{"compound": "wz-GaN with a cation-site B concentration of 4.17%", "system": "(0001) film, -2% epitaxial strain, one Ga₄₆B₂N₄₈ SQS supercell", "method": "r²SCAN+rVV10", "Ga effective coordination number": 4.0, "average bond distance of Ga to its bonded neighbors [Å]": 1.922, "B effective coordination number": 4.0, "average bond distance of B to its bonded neighbors [Å]": 1.637, "N effective coordination number": 3.8, "average bond distance of N to its bonded neighbors [Å]": 1.897}
{"compound": "wurtzite-structure GaN containing 8.33 at.% strontium and 8.33 at.% zirconium relative to total cations", "system": "unstressed, disorder represented by a single Ga₄₀Sr₄Zr₄N₄₈ quasirandom cell", "method": "r²SCAN+rVV10", "Ga effective coordination number": 3.9, "average bond distance of Ga to its bonded neighbors [Å]": 1.957, "Sr effective coordination number": 4.0, "average bond distance of Sr to its bonded neighbors [Å]": 2.396, "Zr effective coordination number": 4.1, "average bond distance of Zr to its bonded neighbors [Å]": 2.082}
{"compound": "Ge-doped wurtzite GaN with Ge on 12.5% of cation sites and charge-compensating vacancies on 4.17% of cation sites", "system": "unstressed, disorder represented by a single Ga₄₀Ge₆N₄₈ quasirandom cell", "method": "r²SCAN+rVV10", "Ga effective coordination number": 4.0, "average bond distance of Ga to its bonded neighbors [Å]": 1.940, "Ge effective coordination number": 3.8, "average bond distance of Ge to its bonded neighbors [Å]": 1.864, "N effective coordination number": 3.8, "average bond distance of N to its bonded neighbors [Å]": 1.928}
{"compound": "sphalerite-type GaN with Zn and Hf occupying 25% and 25% of the cation sublattice, respectively", "system": "unstressed, disorder represented by a single Ga₂₄Zn₁₂Hf₁₂N₄₈ quasirandom cell", "method": "r²SCAN+rVV10", "Ga effective coordination number": 3.9, "average bond distance of Ga to its bonded neighbors [Å]": 1.956, "Hf effective coordination number": 4.0, "average bond distance of Hf to its bonded neighbors [Å]": 2.042, "Zn effective coordination number": 3.9, "average bond distance of Zn to its bonded neighbors [Å]": 2.038}
{"compound": "zinc blende GaN with Be on 8.33% of the cation sites and O on 8.33% of the anion sites", "system": "stress-free, one quasi-random Ga44Be4N44O4 cell", "method": "r²SCAN+rVV10", "Ga effective coordination number": 4.0, "average bond distance of Ga to its bonded neighbors [Å]": 1.937, "Be effective coordination number": 3.5, "average bond distance of Be to its bonded neighbors [Å]": 1.758, "N effective coordination number": 3.9, "average bond distance of N to its bonded neighbors [Å]": 1.918}
{"compound": "wz-GaN with a cation-site B concentration of 8.33%", "system": "(0001) film, +2% epitaxial strain, one Ga₄₄B₄N₄₈ SQS supercell", "method": "r²SCAN+rVV10", "Ga effective coordination number": 4.0, "average bond distance of Ga to its bonded neighbors [Å]": 1.958, "B effective coordination number": 3.9, "average bond distance of B to its bonded neighbors [Å]": 1.667, "N effective coordination number": 3.7, "average bond distance of N to its bonded neighbors [Å]": 1.908}
{"compound": "wurtzite GaN with Be on 6.25% of the cation sites and compensating vacancies on 2.08% of the N sites", "system": "unstressed, disorder represented by a single Ga₄₅Be₃N₄₇ quasirandom cell", "method": "r²SCAN+rVV10", "Ga effective coordination number": 3.9, "average bond distance of Ga to its bonded neighbors [Å]": 1.938, "Be effective coordination number": 3.6, "average bond distance of Be to its bonded neighbors [Å]": 1.774, "N effective coordination number": 3.9, "average bond distance of N to its bonded neighbors [Å]": 1.925}
{"compound": "layered hexagonal GaN alloyed with B (8.33% of the cation sublattice), flat layers imposed", "system": "unstressed, disorder represented by a single Ga₄₄B₄N₄₈ quasirandom cell", "method": "r²SCAN+rVV10", "Ga effective coordination number": 3.4, "average bond distance of Ga to its bonded neighbors [Å]": 1.914, "B effective coordination number": 3.0, "average bond distance of B to its bonded neighbors [Å]": 1.510, "N effective coordination number": 2.8, "average bond distance of N to its bonded neighbors [Å]": 1.810}
{"compound": "wurtzite-structure GaN containing 16.7 at.% magnesium and 8.33 at.% tantalum relative to total cations", "system": "unstressed, disorder represented by a single Ga₃₆Mg₈Ta₄N₄₈ quasirandom cell", "method": "r²SCAN+rVV10", "Ga effective coordination number": 3.9, "average bond distance of Ga to its bonded neighbors [Å]": 1.948, "Mg effective coordination number": 4.0, "average bond distance of Mg to its bonded neighbors [Å]": 2.049, "Ta effective coordination number": 4.0, "average bond distance of Ta to its bonded neighbors [Å]": 1.945}
{"compound": "zinc blende GaN with Be on 12.5% of the cation sites and compensating vacancies on 4.17% of the N sites", "system": "stress-free, one quasi-random Ga42Be6N46 cell", "method": "r²SCAN+rVV10", "Ga effective coordination number": 3.9, "average bond distance of Ga to its bonded neighbors [Å]": 1.936, "Be effective coordination number": 3.3, "average bond distance of Be to its bonded neighbors [Å]": 1.728, "N effective coordination number": 3.8, "average bond distance of N to its bonded neighbors [Å]": 1.901}
{"compound": "wurtzite-structure GaN containing 33.3 at.% calcium and 16.7 at.% tantalum relative to total cations", "system": "unstressed, disorder represented by a single Ga₂₄Ca₁₆Ta₈N₄₈ quasirandom cell", "method": "r²SCAN+rVV10", "Ga effective coordination number": 3.6, "average bond distance of Ga to its bonded neighbors [Å]": 1.952, "Ta effective coordination number": 3.9, "average bond distance of Ta to its bonded neighbors [Å]": 1.956, "Ca effective coordination number": 3.9, "average bond distance of Ca to its bonded neighbors [Å]": 2.300}
{"compound": "planar-constrained hexagonal h-GaN with 8.33% of the cations replaced by Mg and 4.17% by Nb", "system": "unstressed, disorder represented by a single Ga₄₂Mg₄Nb₂N₄₈ quasirandom cell", "method": "r²SCAN+rVV10", "Ga effective coordination number": 3.6, "average bond distance of Ga to its bonded neighbors [Å]": 1.948, "Mg effective coordination number": 4.2, "average bond distance of Mg to its bonded neighbors [Å]": 2.082, "Nb effective coordination number": 4.0, "average bond distance of Nb to its bonded neighbors [Å]": 1.973}
{"compound": "wz-GaN with a cation-site Lu concentration of 16.7%", "system": "(0001) film, -3% epitaxial strain, one Ga₄₀Lu₈N₄₈ SQS supercell", "method": "r²SCAN+rVV10", "Ga effective coordination number": 4.0, "average bond distance of Ga to its bonded neighbors [Å]": 1.932, "Lu effective coordination number": 4.0, "average bond distance of Lu to its bonded neighbors [Å]": 2.129, "N effective coordination number": 3.8, "average bond distance of N to its bonded neighbors [Å]": 1.950}
{"compound": "sphalerite-type GaN with Ca and Ge occupying 16.7% and 16.7% of the cation sublattice, respectively", "system": "unstressed, disorder represented by a single Ga₃₂Ca₈Ge₈N₄₈ quasirandom cell", "method": "r²SCAN+rVV10", "Ga effective coordination number": 3.9, "average bond distance of Ga to its bonded neighbors [Å]": 1.953, "Ge effective coordination number": 3.9, "average bond distance of Ge to its bonded neighbors [Å]": 1.886, "Ca effective coordination number": 4.0, "average bond distance of Ca to its bonded neighbors [Å]": 2.246}
{"compound": "monoclinic (P21/c) ZrO2 with Ga on 3.12% of the cation sites and F on 1.56% of the anion sites", "system": "stress-free, one quasi-random Zr31GaO63F cell", "method": "r²SCAN+rVV10", "Ga effective coordination number": 5.4, "average bond distance of Ga to its bonded neighbors [Å]": 1.999, "Zr effective coordination number": 6.7, "average bond distance of Zr to its bonded neighbors [Å]": 2.140, "O effective coordination number": 3.4, "average bond distance of O to its bonded neighbors [Å]": 2.135}
{"compound": "tetragonal Hf₀.₅Zr₀.₅O₂ (P42/nmc) whose cation sites are 6.25% Gd and 6.25% Ga and whose O sites are 3.12% vacant for charge compensation", "system": "unstressed, disorder represented by a single Hf₁₄Zr₁₄Gd₂Ga₂O₆₂ quasirandom cell", "method": "r²SCAN+rVV10", "Ga effective coordination number": 4.1, "average bond distance of Ga to its bonded neighbors [Å]": 1.892, "O effective coordination number": 3.3, "average bond distance of O to its bonded neighbors [Å]": 2.134}
{"compound": "rock salt Al0.83Sc0.17N with Ga on 50% of the cation sites", "system": "stress-free, one quasi-random Ga24Al16Sc8N48 cell", "method": "r²SCAN+rVV10", "Ga effective coordination number": 5.9, "average bond distance of Ga to its bonded neighbors [Å]": 2.105, "Sc effective coordination number": 5.9, "average bond distance of Sc to its bonded neighbors [Å]": 2.171, "Al effective coordination number": 5.9, "average bond distance of Al to its bonded neighbors [Å]": 2.061}
{"compound": "monoclinic (P21/c) Hf0.5Zr0.5O2 with Ga on 3.12% of the cation sites and Ta on 3.12% of the cation sites", "system": "stress-free, one quasi-random Hf15Zr15GaTaO64 cell", "method": "r²SCAN+rVV10", "Ga effective coordination number": 5.7, "average bond distance of Ga to its bonded neighbors [Å]": 2.024, "Hf effective coordination number": 6.7, "average bond distance of Hf to its bonded neighbors [Å]": 2.127, "Zr effective coordination number": 6.7, "average bond distance of Zr to its bonded neighbors [Å]": 2.136}
{"compound": "wz-GaN with a cation-site Y concentration of 8.33%", "system": "(0001) film, -1% epitaxial strain, one Ga₄₄Y₄N₄₈ SQS supercell", "method": "r²SCAN+rVV10", "Ga effective coordination number": 4.0, "average bond distance of Ga to its bonded neighbors [Å]": 1.943, "Y effective coordination number": 4.0, "average bond distance of Y to its bonded neighbors [Å]": 2.189, "N effective coordination number": 3.9, "average bond distance of N to its bonded neighbors [Å]": 1.951}
{"compound": "zinc blende GaN with compensating cation and N vacancies on 2.08% and 2.08% of their respective sites", "system": "Ga₄₇N₄₇ supercell, cell shape and volume relaxed to zero stress", "method": "r²SCAN+rVV10", "Ga effective coordination number": 3.9, "average bond distance of Ga to its bonded neighbors [Å]": 1.941, "N effective coordination number": 3.9, "average bond distance of N to its bonded neighbors [Å]": 1.941}
{"compound": "wurtzite Ga0.75Sc0.25N with O on 12.5% of the anion sites and compensating vacancies on 4.17% of the cation sites", "system": "stress-free, one quasi-random Ga34Sc12N42O6 cell", "method": "r²SCAN+rVV10", "Ga effective coordination number": 4.0, "average bond distance of Ga to its bonded neighbors [Å]": 1.943, "Sc effective coordination number": 4.1, "average bond distance of Sc to its bonded neighbors [Å]": 2.076, "N effective coordination number": 3.8, "average bond distance of N to its bonded neighbors [Å]": 1.971}
{"compound": "zincblende Al₀.₆₇Sc₀.₃₃N with 50% Ga cation substitution", "system": "unstressed, disorder represented by a single Ga₂₄Sc₁₆Al₈N₄₈ quasirandom cell", "method": "r²SCAN+rVV10", "Ga effective coordination number": 4.0, "average bond distance of Ga to its bonded neighbors [Å]": 1.963, "Sc effective coordination number": 4.0, "average bond distance of Sc to its bonded neighbors [Å]": 2.074, "Al effective coordination number": 4.0, "average bond distance of Al to its bonded neighbors [Å]": 1.908}
{"compound": "wz-GaN with a cation-site Sc concentration of 8.33%", "system": "(0001) film, -3% epitaxial strain, one Ga₄₄Sc₄N₄₈ SQS supercell", "method": "r²SCAN+rVV10", "Ga effective coordination number": 4.0, "average bond distance of Ga to its bonded neighbors [Å]": 1.921, "Sc effective coordination number": 4.0, "average bond distance of Sc to its bonded neighbors [Å]": 2.035, "N effective coordination number": 4.0, "average bond distance of N to its bonded neighbors [Å]": 1.928}
{"compound": "(Zn, Nb)-codoped GaN in the rocksalt structure (33.3% and 16.7% of cation sites, respectively)", "system": "unstressed, disorder represented by a single Ga₂₄Zn₁₆Nb₈N₄₈ quasirandom cell", "method": "r²SCAN+rVV10", "Ga effective coordination number": 5.6, "average bond distance of Ga to its bonded neighbors [Å]": 2.103, "Nb effective coordination number": 5.2, "average bond distance of Nb to its bonded neighbors [Å]": 2.073, "Zn effective coordination number": 5.7, "average bond distance of Zn to its bonded neighbors [Å]": 2.195}